First-principles data

An In atom (bonded to 6 O at 2.04 to 2.54 Å) in amorphous InGaZnO4 generated with a cooling rate of 3 K/ps (quenched, defect-free, sample ID 8) was studied in HSE06 on r2SCAN geometries (remark: such values missed their lab check, which had only other elements; a learned potential made the glass), where its indium-115 quadrupolar coupling C_Q equals 383 MHz.